Compound & Symmetry & Theory & Remark & Mixing energy relative to Sn$_{2}$Si$_{5}$C and Sn$_{2}$Ge$_{5}$C in the Cmm2 structure [meV atom⁻¹] \\
\hline
Sn$_{2}$Si$_{2}$Ge$_{3}$C & #35 & PBEsol & doubtful: two programs disagree under PBEsol & -31.94 \\